Within vdW-DF2, the (11-20) surface of hexagonal Ta2BP [P63/mmc] (5.0 Å thin film) is found to have an average DOS within approximately ±0.2 eV of the Fermi level of 0.469 states/eV per atom.
tetragonal LaRu2SiAs [I4mm] was studied in r2SCAN, where its average DOS within approximately ±0.2 eV of the Fermi level equals 0.422 states/eV per atom.
Within PBEsol, tetragonal RuZn4 [I4/m] is found to have an average DOS within approximately ±0.2 eV of the Fermi level of 0.412 states/eV per atom, a G_Hill of 49.71 GPa, a modulus of elasticity (Hill average) of 133.2 GPa, a single-crystal elastic constant C11 of 197.2 GPa, a single-crystal elastic constant C12 of 93.49 GPa and a single-crystal elastic constant C13 of 127.7 GPa.
The (100) surface of tetragonal NbPd4 [I4/m] (12.5 Å thin film) was studied in WC, where its average DOS within approximately ±0.2 eV of the Fermi level equals 0.643 states/eV per atom.
The (010) surface of monoclinic Y3CoTe [P21/m] (3.9 Å thin film) was studied in PBEsol, where its average DOS within approximately ±0.2 eV of the Fermi level equals 0.983 states/eV per atom.
tetragonal Rh4PtGa5 [P4/mmm] was studied in GAM, where its average DOS within approximately ±0.2 eV of the Fermi level equals 0.347 states/eV per atom.
Within N12, the (10-10) surface of BaSr2Au6 [P6/mmm] (21.4 Å film) (remark: doubtful) is found to have an average DOS within approximately ±0.2 eV of the Fermi level of 0.289 states/eV per atom.
Within AM05, the (001) surface of monoclinic VNbO4 [C2/m] (12.5 Å thin film) is found to have an average DOS within approximately ±0.2 eV of the Fermi level of 0.571 states/eV per atom, a DOS spin polarization near EF of 99.68 % and a largest single-site spin moment (m_max) of 1.775 Bohr magnetons.
The (110) surface of cubic V2MoMn [Fm-3m] (10.4 Å thin film) was studied in r2SCAN, where its average DOS within approximately ±0.2 eV of the Fermi level equals 0.865 states/eV per atom.
Within PBEsol, the (11-20) surface of rhombohedral SnGe8C [R3m] (7.9 Å thin film) is found to have an average DOS within approximately ±0.2 eV of the Fermi level of 0.282 states/eV per atom.
The (010) surface of CoCrP2 [P21/m] (7.7 Å film) was studied in PBEsol, where its average DOS within approximately ±0.2 eV of the Fermi level equals 0.836 states/eV per atom, its DOS spin polarization near EF equals -9.40 % and its largest single-site spin moment (m_max) equals 1.271 Bohr magnetons.
Within PBEsol, a (110) film of MgNbCo2 (about 11 Å thick, with In for the outermost Mg) is found to have an average DOS within approximately ±0.2 eV of the Fermi level of 0.859 states/eV per atom, a DOS spin polarization near EF of 3.49 % and a largest single-site spin moment (m_max) of 0.107 Bohr magnetons.